DFT results

HSE predicts that orthorhombic Ag₃Au₈Ga₂ (110) [Cmmm, orthorhombic] (13.9 Å film) has an electronic density of states near the Fermi level (within about 0.2 eV) of 0.225 states/eV per atom.
r²SCAN predicts that rhombohedral CNTaTi [R3m, rhombohedral] has an electronic density of states near the Fermi level (within about 0.2 eV) of 0.327 states/eV per atom and a Fermi-surface average of vF of 6.781 10⁵ m/s.
GGA-PBEsol predicts that LaSc5Al4 [P4/mmm] has an electronic density of states near the Fermi level (within about 0.2 eV) of 0.589 states/eV per atom, a VRH shear modulus G of 40.64 GPa, a VRH Young's modulus of 100.7 GPa, an elastic stiffness constant C11 of 94.49 GPa, an elastic stiffness constant C12 of 45.04 GPa and an elastic stiffness constant C13 of 54.94 GPa.
r²SCAN predicts that a (110) film of Zr3RhN (about 9 Å thick (on the ordered crystal's own axes), with Hf for the outermost Zr) has an electronic density of states near the Fermi level (within about 0.2 eV) of 0.765 states/eV per atom.
r²SCAN gives a (101) thin film of CuIrRu (about 10 Å thick, with Ag for the outermost Cu) an electronic density of states near the Fermi level (within about 0.2 eV) of 0.920 states/eV per atom.
mBEEF gives tetragonal FeIr₂W [I4/mmm, tetragonal] an electronic density of states near the Fermi level (within about 0.2 eV) of 0.541 states/eV per atom, a Fermi-surface average of vF of 5.496 10⁵ m/s, a spin polarization P close to the Fermi level of -12.84 % and a largest local magnetic moment (spin contribution) of 2.764 Bohr magnetons.
GGA-PBEsol predicts that orthorhombic AgCu₅ (110) [Amm2, orthorhombic] (5.5 Å film) (remark: doubtful) has an electronic density of states near the Fermi level (within about 0.2 eV) of 0.329 states/eV per atom.
LDA (VWN) predicts that a (001) thin film of Cu₄NiPt₄ (about 7 Å thick (on the ordered crystal's own axes), with Li for the outermost Cu) has an electronic density of states near the Fermi level (within about 0.2 eV) of 0.926 states/eV per atom.
DFT-LDA predicts that a (001) thin film of Ag₄Se₅Sn (about 8 Å thick) has an electronic density of states near the Fermi level (within about 0.2 eV) of 0.550 states/eV per atom.
BEEF-vdW gives the (100) surface of SrIrCoB2 [I-4m2] (7.5 Å film) (remark: doubtful) an electronic density of states near the Fermi level (within about 0.2 eV) of 0.408 states/eV per atom.
GGA-PBEsol gives Co2Ga2Ge [P-3m1] an electronic density of states near the Fermi level (within about 0.2 eV) of 0.655 states/eV per atom, a VRH shear modulus G of 79.88 GPa, a VRH Young's modulus of 206.1 GPa, an elastic stiffness constant C11 of 269.1 GPa, an elastic stiffness constant C12 of 123.0 GPa and an elastic stiffness constant C13 of 95.36 GPa.
GGA-PBEsol gives Heusler DyPd₂Sn an electronic density of states near the Fermi level (within about 0.2 eV) of 2.382 states/eV per atom, a Fermi-surface average of vF of 1.198 10⁵ m/s, a spin polarization P close to the Fermi level of -79.33 % and a largest local magnetic moment (spin contribution) of 4.751 Bohr magnetons. Measurements on it find an ordered moment of 6.7 μB (L2_1 (Heusler), for Dy).